Computed values

strained cells' stresses (r²SCAN) gives monoclinic sodium cuprate(III) (C2/m) a P-wave modulus M as provided to AMSET of 124 GPa.
strained cells' stresses (r²SCAN+rVV10) gives triclinic ordered PdBr$_{0.5}$Cl$_{1.5}$ (P1) (temperature: 300, bands: hse06, carriers: holes, doping: 19) a P-wave modulus M as provided to AMSET of 44 GPa.
strained cells' stresses (r²SCAN) gives hexagonal KNbS$_2$ (potassium niobium sulfide) (P6$_3$/mmc) (temperature: 300, bands: hse06, carriers: holes, doping: 19) a P-wave modulus M as provided to AMSET of 144 GPa.
strained cells' stresses (r²SCAN+rVV10) predicts that rhombohedral Sc$_2$GeI$_2$ (R-3m) has a P-wave modulus M as provided to AMSET of 56 GPa.
strained cells' stresses (r²SCAN) predicts that Li2MgH4 (Fd-3m) (temperature: 600, bands: hse06, carriers: holes, doping: 21) has a P-wave modulus M as provided to AMSET of 68 GPa.
strained cells' stresses (r²SCAN+rVV10) gives orthorhombic Ga$_4$As$_3$SCl (Pmn2$_1$) (temperature: 300, bands: hse06, carriers: electrons, doping: 19) a P-wave modulus M as provided to AMSET of 65 GPa.
strained cells' stresses (r²SCAN+rVV10) gives hexagonal molybdenum sulfoselenide (P6$_3$mc) (temperature: 300, bands: hse06, carriers: holes, doping: 19) a P-wave modulus M as provided to AMSET of 93 GPa.
strained cells' stresses (r²SCAN+rVV10) gives rhombohedral BiAlBr$_6$ (bismuth aluminum bromide) (R3) (temperature: 300, bands: hse06, carriers: holes, doping: 19) a P-wave modulus M as provided to AMSET of 26 GPa.
strained cells' stresses (r²SCAN+D3) gives trigonal CaAlTeBr$_3$ (P3m1) (temperature: 300, carriers: holes, doping: 19) a P-wave modulus M as provided to AMSET of 31 GPa.
strained cells' stresses (r²SCAN+rVV10) predicts that tetragonal CuAlI$_4$ (copper aluminum iodide) (I-4) (temperature: 300, bands: hse06, carriers: holes, doping: 19) has a P-wave modulus M as provided to AMSET of 27 GPa.
strained cells' stresses (r²SCAN) predicts that phenakite (beryllium orthosilicate) (temperature: 300, bands: hse06, carriers: holes, doping: 19) has a P-wave modulus M as provided to AMSET of 329 GPa.